DFT (r2SCAN) gives the neutral Nb self-interstitial in Ta2Nb3C4 (C2/m) (27-atom supercell) a maximum displacement of a host atom from its unrelaxed position of 3.033 Å. SevenNet-0 (machine-learned potential) gives InGa4N2As3 (R3m) an elastic constant C11 of 68.77 GPa, an elastic constant C12 of 73.84 GPa, an elastic constant C13 of 45.96 GPa, an elastic constant C33 of 117.3 GPa and an elastic constant C44 of 22.24 GPa. DFT (r2SCAN) predicts that Al2MoO6(1 0 0) (P42/mnm) (4.5 Å thin film) has an E_vac − E_VBM of 7.7 eV. hybrid DFT (HSE06) predicts that the neutral Ge vacancy (site 1 of 2) in Nb5SnGe2 (Fmmm) (32-atom supercell) has an electronic density of states near the Fermi level (within about 0.4 eV) of 0.335 states/eV per atom. hybrid DFT (HSE06) gives La8Bi2AsP3Te2 (C2/m) an E_f of -1.7 eV/atom. HSEsol predicts that tolovkite (IrSbS) has a computed band gap of 2.2 eV. hybrid DFT (HSE06) gives the neutral vanadium vacancy (next to 1 Co and 13 V) in V8Co (I4/mmm) (27-atom supercell) an electronic density of states near the Fermi level (within about 0.4 eV) of 0.800 states/eV per atom. DFT (PBEsol) gives a Se dopant on a Cl site in K2SCl6 (Fm-3m) (sublattice concentration 1/24) a total spin magnetic moment of the cell of 1 μB and a highest spin magnetic moment among all atomic sites of 0.453 μB. WC predicts that CsKLaBiSe4 (P2/m) has a V/N of 33 Å3/atom. DFT (r2SCAN) gives Ir2SnPb7 (Cm) a ρ_calc of 12.30 g/cm^3, an average nearest-neighbor distance ⟨dNN⟩ of 2.836 Å, an a-axis lattice constant of 9.408 Å, a b-axis length of 9.360 Å, a unit cell dimension c of 5.990 Å and an angle between the a and c axes of the conventional cell of 90.31 degrees. optPBE-vdW predicts that Mg3Sc4Cu (P4/mmm) has an electronic density of states near the Fermi level (within about 0.4 eV) of 1.095 states/eV per atom. r2SCAN+rVV10+SOC gives Hf3ZrC4(1 1 0) (P4/mmm) (11.6 Å thin film) (remark: doubtful: it includes the strain energy of another functional's geometry) a γ_surf of 2.1 J/m2. r2SCAN+SOC gives HfZrMoIr(1 1 0) (F-43m) (9.2 Å thin film) a work function φ of 4.3 eV. optB86b-vdW predicts that the neutral Ga vacancy (next to 3 As and 1 Sb) in Ga4PAs2Sb (Pm) (pure-element reservoirs, 32-atom supercell) (remark: doubtful: it includes the strain energy of another functional's geometry) has a formation energy of 1.8 eV. HISS predicts that ZrSnO4(0 0 1) (C2/c) (5.7 Å thin film) (remark: doubtful: it includes the strain energy of another functional's geometry) has a γ_surf of 1.7 J/m2. BEEF-vdW gives the (111) surface of YbSn3 (Pm-3m) (8.0 Å film) an electronic density of states near the Fermi level (within about 0.2 eV) of 0.567 states/eV per atom.